| crystal | symmetry | system | functional | remark | result |
|---|---|---|---|---|---|
| wurtzite GaN | P63mc | Li on Ga's site next to Zn on Ga's site, net spin 1 μB at charge -2 and 0 μB at charge -3 | HSE | the pair isn't bound at some charges; such values missed their lab check | photoluminescence linewidth at 0 K for recombination of a valence-band hole with the defect in charge state -3 0.38 eV |
| beta-Ga2O3 | C2/m | vanadium substitutional on Ga, Ga site, CN = 6 (O), d_avg = 2.00 Å, M = 1 μB (q = +1), 2 μB (q = 0) | r²SCAN | the host also self-traps holes; such values missed their lab check | photoluminescence linewidth at 0 K for recombination of a valence-band hole with the defect in charge state 0 0.54 eV |
| ordered Hf0.5Zr0.5O2 | Pc | Sb substitutional on Hf, net magnetization 1 μB (q = -2), 0 μB (q = -3), metastable geometry for q = -3 | HSE | one charge is never the lowest (negative U); the same atoms are lower as another defect; the host also self-traps holes; such values missed their lab check | photoluminescence linewidth at 0 K for recombination of a valence-band hole with the defect in charge state -3 0.44 eV |
| 4H-SiC | P63mc | Si on C's site next to interstitial H, on the quasi-cubic site of C, net spin 1 μB at charge 0 and 0 μB at charge -1, in a metastable form at charge 0 | HSE | one charge is never the lowest (negative U); such values missed their lab check | spectral width of the emission at T = 0 K (e⁻ capture, initial q = 0) 0.38 eV; photoluminescence linewidth at 0 K for recombination of a valence-band hole with the defect in charge state -1 0.35 eV |
| h-BN | P63/mmc | Mg substitutional on B, overall spin moment 1 μB when the defect charge is 0, 0 μB when it is -1 | r²SCAN | it has rearranged away from the named sites; such values missed their lab check | spectral width of the emission at T = 0 K (e⁻ capture, initial q = 0) 0.44 eV; photoluminescence linewidth at 0 K for recombination of a valence-band hole with the defect in charge state -1 0.39 eV |
| cubic BAs | - | Ni substitutional on B, overall spin moment 2 μB when the defect charge is -1, 1 μB when it is -2 | DD-r²SCAN | such values missed their lab check | photoluminescence linewidth at 0 K for recombination of a valence-band hole with the defect in charge state -2 0.14 eV |
| monoclinic HfO2 | P21/c | Sr on Hf's site next to interstitial Li, net spin 1 μB at charge +2 and 0 μB at charge +1 | HISS | such values missed their lab check | spectral width of the emission at T = 0 K (e⁻ capture, initial q = +2) 0.57 eV |
| wurtzite ZnO | P63mc | Re substitutional on Zn, overall spin moment 1 μB when the defect charge is +4, 2 μB when it is +3 | HSE | an unsure charge correction; such values missed their lab check | spectral width of the emission at T = 0 K (e⁻ capture, initial q = +4) 0.46 eV |
| tetragonal GeO2 | - | Os substitutional on Ge, overall spin moment 3 μB when the defect charge is +1, 2 μB when it is 0 | DD-r²SCAN | the spin is unsure; such values missed their lab check | spectral width of the emission at T = 0 K (e⁻ capture, initial q = +1) 0.56 eV; photoluminescence linewidth at 0 K for recombination of a valence-band hole with the defect in charge state 0 0.55 eV |
| GaSb-I | - | Ga monovacancy, overall spin moment 2 μB when the defect charge is -1, 1 μB when it is -2 | HSE | the spin is unsure; such values missed their lab check | spectral width of the emission at T = 0 K (e⁻ capture, initial q = -1) 0.07 eV; photoluminescence linewidth at 0 K for recombination of a valence-band hole with the defect in charge state -2 0.05 eV |
| diamond cubic Si | Fd-3m | Si-As pair (Si(i)–As(Si)), net magnetization 1 μB (q = +2), 0 μB (q = +1), metastable geometry for q = +1 | HISS | one charge is never the lowest (negative U); it has rearranged away from the named sites; the pair isn't bound at some charges; such values missed their lab check | spectral width of the emission at T = 0 K (e⁻ capture, initial q = +2) 0.13 eV; photoluminescence linewidth at 0 K for recombination of a valence-band hole with the defect in charge state +1 0.19 eV |
| anatase TiO2 | I41/amd | Cr on Ti's site, net spin 1 μB at charge +1 and 2 μB at charge 0 | HISS | such values missed their lab check | spectral width of the emission at T = 0 K (e⁻ capture, initial q = +1) 0.61 eV |
| α-Al2O3 | R-3c | Te on O's site, net spin 1 μB at charge +3 and 0 μB at charge +2, in a metastable form at charge +3 | r²SCAN | one charge is never the lowest (negative U); such values missed their lab check | spectral width of the emission at T = 0 K (e⁻ capture, initial q = +3) 0.68 eV |
| ZB GaAs | - | vacancy-C pair (V(As)–C(As)), net magnetization 0 μB (q = 0), 1 μB (q = -1), metastable geometry for q = 0 | HSE | one charge is never the lowest (negative U); such values missed their lab check | photoluminescence linewidth at 0 K for recombination of a valence-band hole with the defect in charge state -1 0.13 eV |
| antiferrodistortive SrTiO3 | - | Ni substitutional on Ti, overall spin moment 0 μB when the defect charge is 0, 1 μB when it is -1 | DD-r²SCAN | one charge is never the lowest (negative U); depends on the cell's size; may include a distortion of the host itself; such values missed their lab check | spectral width of the emission at T = 0 K (e⁻ capture, initial q = 0) 0.55 eV |
| 2H-AlN | - | vacancy-C pair (V(Al)–C(N)), net magnetization 0 μB (q = 0), 1 μB (q = -1), metastable geometry for q = 0 | r²SCAN | one charge is never the lowest (negative U); the same atoms are lower as another defect; a lower electronic state was found; such values missed their lab check | spectral width of the emission at T = 0 K (e⁻ capture, initial q = 0) 0.41 eV |